DFT results

4H-silicon carbide, Ni interstitial, 4H polytype, charge +1, 1 unpaired electron | DFT-PBEsol (remark: rough, as its electronic state depends on the k-points; sensitive to a small gap between the defect's levels) | smallest eigenvalue of the on-site force-constant matrix of Ni: 10.8 eV/Å² | on-site IFC of Ni (intermediate axis): 11.4 eV/Å² | on-site force constant of Ni along the stiffest direction: 19.5 eV/Å²